DFT-PBEsol predicts that the (010) surface of TiVO4 [Pc] (9.1 Å film) has a specific surface energy of 0.70 J/m².
DFT-PBEsol gives the (11-20) facet of ordered AlP0.5Sb0.5 [No. 156] (4.1 Å film) a specific surface energy of 0.54 J/m².
DFT-PBE predicts that the (001) facet of nickel monoaluminide [No. 198] (11.6 Å film) has a specific surface energy of 1.77 J/m².
DFT (LDA) predicts that the (11-20) surface of InBP2 [R3m] (5.4 Å film) (remark: doubtful: it includes the strain energy of another functional's geometry) has a specific surface energy of 0.30 J/m².